- RbAuH4 (C2/c, #15): r²SCAN elastic stiffness constant C46 3.6 GPa
- FeSbO4 (Cmmm, #65): GW (G₀W₀@r²SCAN) calculated bandgap energy 3.0 eV
- Sr2ZnSbAs (Cmc21): r²SCAN+rVV10 K0 44 GPa
- La2SnBi (Cmcm, #63): r²SCAN+rVV10 average volume per atom 34 Å3/atom
- Sc5Ni4Ag (P4/mmm): r²SCAN interband ε2 at 3 eV 11, interband ε2 at 5 eV 8.6
- SrAu2Sb2 (P4/nmm, #129): r²SCAN+rVV10 average interband ε₂ between 800 and 2500 nm 18
- TlBaSrCa2Cu3O9 (Pm, #6): r²SCAN O 2p partial density of states at the Fermi level per eV per O atom 0.15
- HfCoPdAl (F-43m, #216): r²SCAN Hf 5d partial density of states at the Fermi level per eV per Hf atom 0.50, Co 3d partial density of states at the Fermi level per eV per Co atom 0.30, Pd 4d partial density of states at the Fermi level per eV per Pd atom 0.19, Al 3p partial density of states at the Fermi level per eV per Al atom 0.22
- LiNbF6 (R-3): r²SCAN η of the EFG at F 0.09
- CeIrSn (P-62m, #189): r²SCAN mean Bader atomic volume of cerium 19.5 Å^3, mean Bader atomic volume of iridium 25.0 Å^3, mean Bader atomic volume of tin 21.0 Å^3
- V2NiRh5 (I4/mmm, #139): r²SCAN unscreened plasma frequency 4.79 eV, RMS Fermi velocity 4.46 ×10⁵ m/s, interconnect figure of merit ρλ 10.4 ×10⁻¹⁶ Ω m², lowest plasma frequency ωp 4.53 eV, Drude plasma energy (maximum over directions) 4.92 eV, product of bulk resistivity and mean free path (ρ0λ) along the optimal axis 9.91 ×10⁻¹⁶ Ω m²
- benitoite-type BaZrSi3O9: r²SCAN number of electrons in occupied 5p states per Ba atom 5.9, DOS-weighted average of E − E_VBM over occupied Ba 5p states -10.40 eV, number of electrons in occupied 4d states per Zr atom 1.7, DOS-weighted average of E − E_VBM over occupied Zr 4d states -3.23 eV, number of electrons in occupied 3p states per Si atom 0.9, DOS-weighted average of E − E_VBM over occupied Si 3p states -4.24 eV
- C32H26O8 (P-1, #2): r²SCAN+rVV10 shifted to the HSE06 gap calculated blueshift of the absorption onset from the bandgap 0.08 eV, photon energy at which the direct absorption coefficient reaches 10 μm⁻¹ 2.83 eV, 589 nm absorption coefficient due to k-conserving transitions 0.00 per μm, ideal solar cell efficiency η (thickness L = 0.5 μm, direct absorption) 8.2 %
- Sr2Ca5Sn3N2 (Cmmm, #65): r²SCAN interband ε2 at 3 eV 11, interband ε2 at 5 eV 5.6
- MnAs2 (Pnnm, #58): r²SCAN elastic stiffness constant C44 38.1 GPa, elastic stiffness constant C55 69.3 GPa, elastic stiffness constant C66 66.9 GPa
- FeNb3(PO4)6 (R3, #146): r²SCAN+U effective density of states in the valence band at 300 K 1.1e+21 cm^-3, separation of the two highest valence bands in the VBM spin channel 0.00 eV, energy distance to the opposite-spin VBM 0.01 eV
- Dy2Ru3Ga9 (Cmcm, #63): r²SCAN average volume per atom 16 Å3/atom
- Cs4CeF7 (C2/m): r²SCAN+U CBM effective mass 10.00 m_e
- BaPaO3 (Pm-3m): r²SCAN calculated smallest direct gap 0.29 eV, calculated band gap with SOC 0.18 eV
- Hf4C2SeS (P-6m2, #187): r²SCAN N(EF) with SOC 0.14 per eV per atom
- TlSnAsF6 (P3, #143): r²SCAN+rVV10 conduction-band density-of-states effective mass 4.3 m_e, Nc at 300 K 2.2e+20 cm^-3, energy distance from the lowest conduction band to the next 1.02 eV, hole mass 4.5 m_e, mh* (DOS) 6.1 m_e, effective density of states in the valence band at 300 K 3.8e+20 cm^-3
- AgBiF5 (C2/c, #15): HSE largest absolute integrated magnetization in any Ag atomic sphere 0.57 Bohr magnetons
- RhPt3 (Cmmm, #65): r²SCAN N(EF) with SOC 1.58 per eV per atom, cohesive energy with SOC 5.18 eV/atom
- La2NiRh2 (Cmce): r²SCAN electronic density of states at the Fermi level N(EF) 0.45 per eV per atom